Mg-Pd-Ga compound Mg2PdGa6 (C2/m) / DFT (r2SCAN) / D(EF): 0.30 per eV per atom
V2O2(AsO4) (P212121) / r2SCAN+U / saturation magnetic polarisation Js: 0.35 T
Pt-Au-Sn compound PtAuSn2 (Pmmn) / DFT (r2SCAN) / interband part of Im ε(ω) at a photon energy of 3 eV: 15 / interband part of Im ε(ω) at a photon energy of 5 eV: 6.5
MgPt2Si2 (magnesium platinum silicide) (C2/m) / DFT (r2SCAN) / mean ε2 over 800–2500 nm (interband only, no Drude term): 17